DFT results

DD-RSH-CAM predicts that a Mo interstitial in CdI2-type hafnium disulfide (remark: this charge state isn't settled) has a distance from the Mo atom to its nearest neighbour, S (charge +3) of 2.49 Å, a distance from the Mo atom to its nearest neighbour, S (charge +2) of 2.51 Å and a distance from the Mo atom to its nearest neighbour, S (charge +1) of 2.50 Å.

HSE06 predicts that Mo adatom defect on a suspended 1T-PtS2 monolayer (remark: the same atoms are lower as another defect; such sites, shapes and spins missed their lab check) has a distance from the Mo atom to its nearest neighbour, S (charge +2) of 2.43 Å, a height of the Mo atom above the sheet's outer atomic plane (charge +2) of 1.57 Å, a Bader charge of the Mo atom (charge +2) of 1.19 e, a net spin moment (charge +1) of 5 μB, a distance from the Mo atom to its nearest neighbour, S (charge +1) of 2.59 Å and a height of the Mo atom above the sheet's outer atomic plane (charge +1) of 1.64 Å.